RbPdF3 (Pm-3m): calculated and measured properties

Density. Calculations give 5.1 g/cm³ with HSE06 hybrid DFT, 5.2 g/cm³ with r2SCAN meta-GGA and 5 g/cm³ with DFT (PBE). Measurements give 5.16 g/cm³ (cubic perovskite, single crystal, pycnometry) and 5.2 g/cm³ (cubic perovskite, single crystal, X-ray).